First-principles data

| formula | space group | system | functional | calculated widest gap near the Fermi level [eV] | calculated gap between filled and empty levels [eV] |
|---|---|---|---|---|---|
| SnGe3Si | Cm | P-on-Ge substitution (site 1 of 6), 1 in 18 | r2SCAN+D3(BJ)-ATM | 0.253 | 0.000 |